First-principles data

K₂MnCl₄Br₂ (space group I4/mmm) (uniaxially strained by -1.2% along [001]) was studied in PBEsol+DMFT, where its largest persistent d-electron local moment in the paramagnet equals 3.255 μB and its max. d-shell μ_inst equals 3.468 μB. SrMn₂F₆ (space group P3̄1m) was studied in DD-r2SCANH, where its calculated energy gap equals 7.86 eV. Within MACE-MPA-0 (machine-learned potential), Pb₃CdSnS₅ (space group R3m) is found to have a C44 of 28.78 GPa, a Poisson's ratio (Hill) of 0.335, an isotropic aggregate VP of 3.487 km/s, a transverse sound velocity vt of the polycrystalline aggregate of 1.738 km/s and a Debye characteristic temperature from elastic data of 197.8 K. Within HSE06, YNbSe₄ (space group I4₁/a) is found to have a calculated energy gap of 1.16 eV. Al₂In₂NPAs₂ (space group Amm2) was studied in HSE06 (remark: doubtful: it includes the strain energy of another functional's geometry), where its total energy with respect to the Pmm2-ordered phase equals -21.33 meV atom⁻¹. Na₂ZnSnCl₆ (space group R3) was studied in DD-r2SCANH, where its calculated direct gap Eg,dir equals 5.115 eV. Mg2ScAl (space group I4/mmm) was studied in PET-OMat-S (machine-learned potential), where its ΔHf equals -0.16 eV per atom. Within CHGNet 0.3.0+D3(BJ) (machine-learned potential), Sc₃Ga₃WO₁₂ (space group R3) is found to have a mean atomic volume of 10.9 Å^3/atom. Within LDA, Nb₂ZnAl₃ (space group R3̄m) is found to have a density of states N(E) averaged over approximately EF ± 0.2 eV of 0.291 states/eV per atom. MgInB₄ (space group P6/mmm) was studied in mBEEF, where its mean atomic volume equals 10.2 Å^3/atom. Au₅Ni₄ (space group C2/m) was studied in EAM (force field) (remark: without LO-TO splitting), where its ω_max(Γ) equals 176 1/cm. In₂SbAs (space group P6̄m2) was studied in BEEF-vdW, where its density of states N(E) averaged over approximately EF ± 0.4 eV equals 0.516 states/eV per atom. CsGdSe₂ (space group P6₃/mmc) (at the lattice parameters of CsGdS₂) was studied in PBEsol, where its magnetization M equals 1.75 Bohr magnetons per atom. Within PET-OMAD-S (machine-learned potential), Al₃B₅Sb₅As₃ (space group P3m1) is found to have a G_VRH of 42.33 GPa, a Young's modulus (Voigt–Reuss–Hill average) of 108.0 GPa, a C11 of 127.2 GPa, a C12 of 46.16 GPa, a C13 of 47.53 GPa and a C33 of 196.2 GPa. Within DD-r2SCANH, C₁₈H₁₀Cl₂N₂ (space group P2₁/c) is found to have a calculated direct gap Eg,dir of 4.035 eV. Within SevenNet-l3i5 (machine-learned potential), rutile VO₂ (space group P4₂/mnm) (+4.5% [001]/[100] shear strain) is found to have a total energy per atom referenced to zero strain of 5.323 meV atom⁻¹ and a tangential stress of 3.670 GPa.